| compound | symmetry | lab value | theory | result |
|---|---|---|---|---|
| MgV$_{8}$O$_{20}$ | #6 | - | DFT-HSE06 | maximum absolute site-projected moment within V spheres 0.68 μB; maximum absolute site-projected moment within O spheres 0.10 μB |
| C$_{16}$H$_{14}$I$_{2}$N$_{2}$ | #14 | - | r2SCAN+rVV10 | conduction-band effective mass 4.60 m_0 |
| L12 NiPt$_{3}$ | - | - | DFT-r2SCAN | modulus of rigidity (G) 95.4 GPa; Young's modulus 254 GPa; Poisson's ratio ν 0.33; D$_{calc}$ 18.7 g cm⁻³; bulk modulus −V(∂P/∂V) 254 GPa; universal elastic anisotropy index 0.27 |
| KTl$_{2}$TbBr$_{6}$ | #146 | - | r2SCAN+rVV10 shifted to the HSE06 gap | static refractive index n(0) 1.89; optical dielectric constant 3.58; 589 nm refractive index 1.95; birefringence in the long-wavelength limit 0.039; 589 nm birefringence 0.045; Abbe no. 22 |
| Rb$_{4}$NaTl$_{3}$Br$_{8}$ | #166 | - | r2SCAN+rVV10 | occupied Br 4p band center relative to the valence band maximum -1.32 eV |
| Ti$_{4}$Sn$_{2}$C | #139 | - | DFT-r2SCAN | 11 component of the elastic stiffness tensor in Voigt notation 255 GPa; 12 component of the elastic stiffness tensor in Voigt notation 65.1 GPa; 13 component of the elastic stiffness tensor in Voigt notation 41.4 GPa; 33 component of the elastic stiffness tensor in Voigt notation 266 GPa; 44 component of the elastic stiffness tensor in Voigt notation 28.0 GPa; 66 component of the elastic stiffness tensor in Voigt notation 79.8 GPa |
| Rb$_{3}$Ca$_{2}$PaO$_{6}$ | #12 | - | DFT-r2SCAN | E$_{hull}$ 0.0 meV per atom; atomisation energy per atom 5.32 eV/atom; D$_{calc}$ 5.26 g cm⁻³; formation energy with SOC -2.848 eV/atom |
| alpha-rubidium telluride | #62 | Rb2Te (phase not stated): band gap 3.3 eV | DFT-HSE06 | calculated minimum direct band gap 2.60 eV; calculated band gap with SOC 2.42 eV; calculated smallest same-k valence-to-conduction gap with SOC 2.42 eV |
| BaMgGa$_{2}$Si | #44 | - | DFT-r2SCAN | Si 3p PDOS per atom integrated over occupied states 3.4; normalized first moment of the occupied Si 3p projected density of states about E$_{F}$ -2.75 eV |
| Ba$_{4}$Hg$_{3}$Tl | #139 | - | DFT-r2SCAN | total DOS at the Fermi energy calculated with SOC 0.64 per eV per atom |
| Mg$_{3}$Ru$_{3}$Ga$_{2}$B | #189 | - | DFT-r2SCAN | Ru–B nearest-neighbor distance 2.30 Å; Mg–B nearest-neighbor distance 2.53 Å; Ru–Ga nearest-neighbor distance 2.60 Å |
| ordered BaPt$_{3}$Sn$_{0.5}$Si$_{0.5}$ | #12 | - | DFT-r2SCAN | reflectivity (450 nm) 53 %; reflectivity (550 nm) 53 %; reflectivity (633 nm) 54 %; reflectivity (650 nm) 54 % |
| Tl$_{5}$PaS$_{4}$ | #12 | - | r2SCAN+rVV10 | ⟨q$_{Bader}$⟩(Tl) 0.43 e; ⟨q$_{Bader}$⟩(Pa) 2.21 e; ⟨q$_{Bader}$⟩(S) -1.09 e |
| CaNiPtO4 | Imma | - | r2SCAN+U shifted to the HSE06 gap | static refractive index n(0) 2.17; optical dielectric constant 4.70; 589 nm refractive index 2.24; birefringence in the long-wavelength limit 0.177; 589 nm birefringence 0.200; lowest photon energy with direct absorption coefficient α$_{dir}$ ≥ 1 μm⁻¹ 3.21 eV |
| Sr2SnGeSe5 | Cmc21 | - | r2SCAN+rVV10 | mean atomic volume 27.3 Å3/atom |
| In$_{2}$TiO$_{3}$ | #62 | - | r2SCAN+U | ⟨q$_{Bader}$⟩(In) 0.76 e; ⟨q$_{Bader}$⟩(Ti) 2.30 e; ⟨q$_{Bader}$⟩(O) -1.27 e |